Computed values

β-Si₃N₄(0001) bearing 6.0 NH₂ groups and 6.0 NH groups per nm², reaction N-H* + HfCp(NMe2)3 → N-Hf(NMe2)3* + CpH (first ligand exchange), periodic surface cell, 1.50 nm² | r2SCAN+rVV10 | Bader charge on the reacting N atom in the transition state -1.73 e | Bader charge on the reacting H atom in the transition state 0.31 e | Bader charge on the reacting Hf atom in the transition state 2.42 e
amorphous SiO2 with 4.1 OH per nm², reaction [C4H12NSi]* + Mo(CO)6 → [C4H12NSi]Mo(CO)5* + CO at a full inhibitor layer of bis(dimethylamino)dimethylsilane (bound by SiMe2(NMe2)2 + H* → SiC4H12N* + C2H7N; 2.1 per nm²), less one molecule per cell,, 1.45 nm² cell | r2SCAN+rVV10 (remark: an unconfirmed saddle; one patch of a glass that a learned potential made; the reference layer relaxed to a lower form; the slab has a lower form) | Bader charge on the reacting N atom in the transition state -1.49 e | Bader charge on the reacting Mo atom in the transition state 1.42 e | Bader charge on the reacting C atom in the transition state 1.13 e